CH$_{3}$OH* dissociation to CH$_{2}$OH* and H* on the Ir(111) surface with 1.9 preadsorbed EtCp ligands per nm², 1.61 nm² surface supercell by RPBE//rev-vdW-DF2 (remark: it binds differently on the clean surface; the clean surface's cell may differ in width) → coverage-induced shift of the transition-state energy from its clean-surface value, both relative to the gas phase 0.31 eV
reaction MoCp(CO)2(NO)* → Mo(CO)2(NO)* + (Cp)* on Mo(321) precovered with 10.8 O per nm², 1.67 nm² surface supercell by r2SCAN+rVV10//rev-vdW-DF2 (remark: the same calculation in rev-vdW-DF2 missed its lab check on clean surfaces' barriers; the surface itself rearranges; the layer rearranges into a higher form than its reference, and a lower one may exist; only an estimate, as no saddle converged; the clean surface's value is doubtful) → coverage-induced shift of the transition-state energy from its clean-surface value, both relative to the gas phase 4.76 eV
reaction Rh(cod)(Cp)* + O* → Rh(cyclo[CCHCHCHCH])(cod)* + OH* on Rh(211) precovered with 7.9 O per nm², 1.78 nm² cell, cod: 1,5-cyclooctadiene by r2SCAN+rVV10//rev-vdW-DF2 (remark: the same calculation in rev-vdW-DF2 missed its lab check on clean surfaces' barriers; the layer rearranges into a higher form than its reference, and a lower one may exist; the slab's lower magnetic state isn't used; the clean surface's cell may differ in width) → coverage-induced shift of the transition-state energy from its clean-surface value, both relative to the gas phase 2.71 eV
reaction Ru(EtCp)(dmpd)* → Ru(EtCp)* + dmpd* on Ru(10-15) precovered with 5.9 O per nm², 1.69 nm² cell, dmpd: 2,4-dimethylpentadienyl by optB88-vdW//rev-vdW-DF2 (remark: the same calculation in rev-vdW-DF2 missed its lab check on clean surfaces' barriers; the barrier may be far too high, as the path may not begin at the reactant's lowest pose; the layer rearranges into a higher form than its reference, and a lower one may exist; the search may have missed a lower arrangement of the layer; the clean surface was searched harder than the layer) → coverage-induced shift of the transition-state energy from its clean-surface value, both relative to the gas phase 1.38 eV